DFT results

formula & system & theory & remark & result \\
\hline
SiN:H (amorphous, H content 20 at.%, model Si$_{44}$N$_{62}$H$_{26}$) & reaction Si-N + HF → Si-F + H-N of one molecule with one Si-N bond, for one representative 1.76 Å Si–N bond, attacked Si coordinated by 4 N, leaving N by 3 Si, at 120° and 122° to the breaking bond & PBE0-D3(BJ) on r2SCAN+rVV10 geometries & the glass is a bond-switching model; the highest of 2 saddles; the attacked bond doesn't fully break; a higher saddle may lie on the way & computed gap of the cell at Γ (at the transition state) 6.04 eV \\
BPSG oxide with atomic ratios B/Si = 3/14 and P/Si = 2/14 (simulation cell Si$_{28}$B$_6$P$_4$O$_{75}$) & reaction B-O + HF → B-F + H-O of one molecule with one B-O bond, single representative site, bond length 1.36 Å, bond angle 127° at the leaving O, nearest neighbors 3 O for the attacked B and 1 B and 1 Si for the leaving O & r2SCAN+rVV10 & the glass is a bond-switching model & computed gap of the cell at Γ (before the molecule comes) 5.71 eV; computed gap of the cell at Γ (with the molecule beside it, before it reacts) 5.85 eV \\